First-principles data

TiMo2H6 in Immm was studied in DFT-r2SCAN, where its density ρ equals 6.41 g/cm³, its signed distance to the hull of all other phases (positive above) equals 36 meV/atom, its E_coh equals 3.47 eV per atom and its N(E_F) equals 0.45 per eV per atom. Within DFT-PBE, tetragonal barium copper telluride Ba3Cu2Te4 in I-42d is found to have a density ρ of 6.06 g/cm³, a signed distance to the hull of all other phases (positive above) of 85 meV/atom and an E_coh of 3.63 eV per atom. NaCrTe2 in P-3m1 was studied in DFT-r2SCAN, where its density ρ equals 5.20 g/cm³, its signed distance to the hull of all other phases (positive above) equals -48 meV/atom and its E_coh equals 3.04 eV per atom. Within DFT-r2SCAN, EuF2 in Pnma is found to have a density ρ of 7.15 g/cm³, a signed distance to the hull of all other phases (positive above) of 6 meV/atom and an E_coh of 5.40 eV per atom. In experiments on EuF2 (cubic, Fm-3m), the density is 6.5 g/cm³. BaLa2ThSe6 in Pmc21 was studied in r²SCAN+rVV10, where its density ρ equals 6.38 g/cm³, its signed distance to the hull of all other phases (positive above) equals 37 meV/atom and its E_coh equals 5.59 eV per atom. tetragonal Ni3Pr4O10 was studied in r²SCAN+U, where its density ρ equals 7.38 g/cm³, its signed distance to the hull of all other phases (positive above) equals 17 meV/atom and its N(E_F) equals 0.09 per eV per atom. Within r²SCAN+rVV10, Th(SO4)2 in I4/m is found to have a density ρ of 4.24 g/cm³, a signed distance to the hull of all other phases (positive above) of 24 meV/atom and an E_coh of 5.48 eV per atom. In experiments on Th(SO4)2 (phase not stated), the density is 4.225 g/cm³ (290 K). CrVO4-type TiPO4 was studied in DFT-r2SCAN, where its density ρ equals 3.55 g/cm³, its signed distance to the hull of all other phases (positive above) equals 19 meV/atom and its E_coh equals 6.02 eV per atom. Within DFT-r2SCAN, CaLuRu2B4 in Pmc21 is found to have a density ρ of 7.90 g/cm³, an E_coh of 5.99 eV per atom and a N(E_F) of 0.62 per eV per atom. Within DFT-r2SCAN, orthorhombic yttrium gallium oxide Y3GaO6 in Cmc21 is found to have a density ρ of 5.42 g/cm³, a signed distance to the hull of all other phases (positive above) of 1 meV/atom and an E_coh of 6.67 eV per atom. CsCl-type CdLu in Pm-3m was studied in DFT-r2SCAN, where its density ρ equals 9.87 g/cm³, its E_coh equals 3.02 eV per atom and its N(E_F) equals 0.603 per eV per atom. orthorhombic manganese indium chromium sulfide MnInCrS4 in Imma was studied in DFT-r2SCAN, where its density ρ equals 4.10 g/cm³, its signed distance to the hull of all other phases (positive above) equals 22 meV/atom and its E_coh equals 3.97 eV per atom.